4H-SiC (P63mc), interstitial O next to interstitial O, 4H polytype, charge -2 by r2SCAN (remark: such values missed their lab check) → C 1s initial-state CLS (binding-energy scale, perfect-crystal reference) of one atom at a distance of 1.6 Å from the defect centre -0.27 eV, mean initial-state C 1s binding energy shift of 2 atoms at 2.4 Å from the defect centre, relative to the pristine crystal -1.36 eV, C 1s initial-state CLS (binding-energy scale, perfect-crystal reference) of one atom at a distance of 2.8 Å from the defect centre -1.41 eV, mean initial-state C 1s binding energy shift of 2 atoms at 3.0 Å from the defect centre, relative to the pristine crystal -1.25 eV, C 1s initial-state CLS (binding-energy scale, perfect-crystal reference) of one atom at a distance of 3.5 Å from the defect centre -1.12 eV, C 1s initial-state CLS (binding-energy scale, perfect-crystal reference) of one atom at a distance of 3.8 Å from the defect centre -0.87 eV